First-principles data

We ran r2SCAN+U+rVV10 on KMnPO4·H2O [Pmn21] and found that its magnetic moment is 0.00 μ_B/atom.
When gadolinium tungstate [C2/c] is calculated with DFT (r2SCAN) (remark: the magnetic order is undecided), the magnetic moment is 0.82 μ_B/atom.
When ZnCd₂₃Mg₈Se₃₂ [P-42m] is calculated with HSEsol, the magnetic moment is 0.00 μ_B/atom.
We ran DFT (r2SCAN) on PrSnH [Cmcm] (remark: 4f moments left out) and found that its magnetic moment is 0.00 μ_B/atom.
We ran DFT (r2SCAN) on ScInB₂O₆ [R-3] and found that its magnetic moment is 0.00 μ_B/atom.
When AlCa₄₈Ge₇O₆₄ [Fm-3m] is calculated with DFT (r2SCAN), the magnetic moment is 0.00 μ_B/atom.
When Al₃₁AgO₄₈ [R3] is calculated with DFT (r2SCAN) (remark: the magnetic order is undecided), the magnetic moment is 0.03 μ_B/atom.
When Ti4V7ReO28 [R3] is calculated with DFT (r2SCAN), the magnetic moment is 0.00 μ_B/atom.